Compound  Space group  System  Theory  Result  measured
LaCoAl4  Pmma  -  r2SCAN  density 4.69 g/cm³; energy above competing phases -2 meV/atom; cohesive energy 4.34 eV/atom; states at Fermi level 0.20 per eV per atom  density 4.61 g/cm³ (orthorhombic)
HfGe2F8  C2/m  -  r²SCAN+rVV10  density 4.80 g/cm³; energy above competing phases 76 meV/atom; cohesive energy 5.00 eV/atom  -
K2Nb3Se6  R32  -  r2SCAN  density 5.09 g/cm³; cohesive energy 4.50 eV/atom; states at Fermi level 0.424 per eV per atom  -
umangite (Cu3Se2)  -  -  r²SCAN+rVV10  density 6.78 g/cm³; energy above competing phases -31 meV/atom; cohesive energy 3.74 eV/atom; states at Fermi level 0.79 per eV per atom  density 6.604 g/cm³ (umangite, tetragonal, 298 K, natural mineral)
Sn5W8O22  P63/m  -  r2SCAN  density 8.31 g/cm³; energy above competing phases 6 meV/atom; cohesive energy 6.04 eV/atom  -
CaLa2Ni6  P6/mmm  -  r2SCAN  density 6.63 g/cm³; energy above competing phases 45 meV/atom; cohesive energy 4.40 eV/atom; states at Fermi level 0.37 per eV per atom  -
MoSBr  F-43m  -  r2SCAN  density 5.48 g/cm³; energy above competing phases -24 meV/atom; cohesive energy 4.23 eV/atom  -
Zn2NCl  Pna21  -  r²SCAN+rVV10  density 4.57 g/cm³; energy above competing phases -100 meV/atom; cohesive energy 3.05 eV/atom  -
V64Al31GeC32  P-6m2  -  r2SCAN  density 5.00 g/cm³; energy above competing phases 0 meV/atom; cohesive energy 5.73 eV/atom; states at Fermi level 0.58 per eV per atom  -
Dy2Ir2Zn  Immm  -  r2SCAN  density 13.05 g/cm³; energy above competing phases -43 meV/atom; states at Fermi level 0.45 per eV per atom  -
Li2TiO2F  P-3m1  -  r2SCAN  density 3.56 g/cm³; energy above competing phases 28 meV/atom; cohesive energy 5.34 eV/atom; states at Fermi level 0.17 per eV per atom  -
ScNi2Al  Fm-3m  -  r2SCAN  density 5.80 g/cm³; energy above competing phases -5 meV/atom; cohesive energy 4.85 eV/atom; states at Fermi level 0.54 per eV per atom  -
Rb3TcN3  P21/c  -  r2SCAN  density 4.32 g/cm³; energy above competing phases -38 meV/atom; cohesive energy 3.61 eV/atom  -
CsTmCdSe3  Cmcm  -  r²SCAN+rVV10  density 5.93 g/cm³; energy above competing phases 0 meV/atom  -
Ti2ZnN  P63/mmc  -  LDA  density 5.87 g/cm³; energy above competing phases 52 meV/atom; states at Fermi level 0.51 per eV per atom  -
Ba3Si4P6  P21/m  -  r²SCAN+rVV10  density 3.77 g/cm³; energy above competing phases -1 meV/atom; cohesive energy 4.46 eV/atom  -
Zn2InSbO6  R3  -  r2SCAN  density 6.76 g/cm³; cohesive energy 4.14 eV/atom  -
double perovskite strontium yttrium tantalate  -  -  r²SCAN+rVV10  density 6.43 g/cm³; energy above competing phases -49 meV/atom; cohesive energy 6.90 eV/atom  -
Ca3InP3  Pnma  -  r2SCAN  density 3.22 g/cm³; energy above competing phases -15 meV/atom; cohesive energy 3.85 eV/atom  density 3.25 g/cm³ (orthorhombic, X-ray density)
ScIrIn5  P4/mmm  -  r2SCAN  density 8.78 g/cm³; energy above competing phases -11 meV/atom; cohesive energy 3.70 eV/atom; states at Fermi level 0.32 per eV per atom  -
La2SnTe  I41/amd  -  r²SCAN+rVV10  density 6.26 g/cm³; energy above competing phases 3 meV/atom; cohesive energy 5.04 eV/atom; states at Fermi level 0.18 per eV per atom  -
TiFePt2  P4/mmm  -  r2SCAN  density 14.28 g/cm³; energy above competing phases 14 meV/atom; cohesive energy 5.94 eV/atom; states at Fermi level 0.37 per eV per atom  -
Co4MnS8  C2/m  -  r2SCAN  density 4.48 g/cm³; energy above competing phases 57 meV/atom; cohesive energy 4.05 eV/atom; states at Fermi level 0.37 per eV per atom  -
CoNi7Ge8  P-1  -  r2SCAN  density 8.25 g/cm³; energy above competing phases -2 meV/atom; cohesive energy 4.52 eV/atom; states at Fermi level 0.28 per eV per atom  -
dizirconium carbide (Zr2C)  P-3m1  no spin  r2SCAN  density 6.16 g/cm³; cohesive energy 7.02 eV/atom; states at Fermi level 0.497 per eV per atom  -
strontium thiocyanate (Sr(SCN)2)  C2/c  -  r2SCAN  density 2.52 g/cm³; energy above competing phases 144 meV/atom; cohesive energy 5.21 eV/atom  -
Ca3SnV4(PO4)8  Cm  -  HSE06  density 3.37 g/cm³; energy above competing phases 50 meV/atom  -
Rb2RuONI5  Pnma  -  r²SCAN+rVV10  density 4.58 g/cm³; energy above competing phases 42 meV/atom; cohesive energy 3.20 eV/atom  -
ScCd3  P63/mmc  -  r2SCAN  density 7.53 g/cm³; energy above competing phases -26 meV/atom; cohesive energy 2.06 eV/atom; states at Fermi level 0.56 per eV per atom  -
Mn2V3O8  C2/m  -  r²SCAN+U  density 4.55 g/cm³; energy above competing phases 27 meV/atom  -
orthorhombic-I hafnium(IV) oxide  Pbca  -  r2SCAN  density 10.55 g/cm³; energy above competing phases 15 meV/atom; cohesive energy 7.80 eV/atom  HfO2 (monoclinic, P21/c): cohesive energy 7.81 eV per atom (atomization enthalpy at 298 K, thermochemical cycle); HfO2 (phase not stated): density 10.01 g/cm³
YNiAl4Ge2  R-3m  -  PBEsol  density 4.57 g/cm³; energy above competing phases -26 meV/atom; states at Fermi level 0.19 per eV per atom  -